Computed values

[DFT-HSE06] GaP, defect pair of a Te-for-P substitution and the H interstitial, charge +1, spin 1/2, about Cs symmetry, nucleus: H with 1 P at 1.50 Å, part of the defect, 4.13 Å from the atom with the most spin (remark: this charge is never the stable one): ¹H A-tensor principal component of least magnitude = 401 MHz, intermediate-magnitude principal value of the ¹H hyperfine tensor = 401 MHz, strongest principal component of the ¹H hyperfine interaction = 403 MHz